Computed values

crystal; system; method; surface-normal KE of SiCl at 120.16 fs [eV]; surface-normal KE of SiCl at 153.35 fs [eV]
Cl/Si(100)-(2×1) (two Cl per dimer, one on each atom); recoil ejection of SiCl from the surface, COM kick to SiCl along the outward normal, E_recoil = 9.525 eV, 3 Si-Si bonds to slab, group's Si at depth 1.94 Å from topmost atom, A_cell = 1.18 nm², T = 0 K, one run; r²SCAN molecular dynamics; 0.83; 0.59